Compound; Case; Method; Remark; Ea(vacancy hop) − Ea(Ru self-hop), from barrier difference minus vacancy binding [eV]
P-for-Ru substitution in amorphous Ru₅₀Ta₅₀; arithmetic mean over sites; r²SCAN; "this method missed its lab check; a learned potential made the glass; only 2 sites gave a value; sites were chosen for an easy hop of the host's atom"; -0.14
V atom occupying an Ru site in amorphous Ru₇₂B₂₈; arithmetic mean over sites; r²SCAN; "this method missed its lab check; a learned potential made the glass; sites were chosen for an easy hop of the host's atom"; -0.15
Ga on Ru's site in amorphous Ru72B28; mean over sites; PBEsol on r²SCAN geometries; "the same calculation in r2SCAN missed its lab check; a learned potential made the glass; some hops end in hardly any well; some hops differ from the host atom's; only 2 sites gave a value; sites were chosen for an easy hop of the host's atom"; -0.92